| Formula | Space group | Case | Method | Remark | Result |
|---|---|---|---|---|---|
| polar orthorhombic (Pca21) ZrO2 with Sn on 3.12% of the cation sites | - | stress-free, one quasi-random Zr31SnO64 cell | DFT-HSE06 | - | one third of the trace of the static dielectric tensor at fixed strain 24.8; clamped static relative permittivity along a (long axis) 20.6; ε$_{22}$(0), electronic plus ionic, at fixed strain 26.7; static dielectric constant parallel to the polarization axis c at constant strain 27.1 |
| β-Si$_{3}$N$_{4}$(0001) covered with NH$_{2}$ (6.0 nm⁻²) and NH (6.0 nm⁻²) | - | band of the umbrella of CH3 bonded to Si (3 modes per cell) at the reacting site after the step N-H* + SiMe3Cl → N-SiMe3* + HCl, 1.5 nm² per periodic cell | DFT-PBEsol | not checked against measurements; the product may have lower forms; rough, from few k-points | in-plane IR intensity per cell (x + y) 100 km/mol |
| TaC (tantalum carbide) | Fm$\bar{3}$m, no. 225 | under uniaxial tension along [100], all other stress components relaxed | DFT-r2SCAN | past the first instability in r2SCAN | interatomic distance of the most elongated Ta-C neighbor pair at 7.5% strain in tension 2.398 Å; interatomic distance of the most elongated Ta-C neighbor pair at 10% strain in tension 2.454 Å; interatomic distance of the most elongated Ta-C neighbor pair at 12.5% strain in tension 2.510 Å; interatomic distance of the most elongated Ta-C neighbor pair at 15% strain in tension 2.565 Å; interatomic distance of the most elongated Ta-C neighbor pair at 17.5% strain in tension 2.621 Å; interatomic distance of the most elongated Ta-C neighbor pair at 20% strain in tension 2.677 Å |
| HCO on the (111) surface of nickel | - | - | rev-vdW-DF2 | - | closest C(ads)–Ni(surf) contact 1.95 Å; closest O(ads)–Ni(surf) contact 1.94 Å; r(C–H) within the adsorbate 1.11 Å; r(C–O) within the adsorbate 1.28 Å |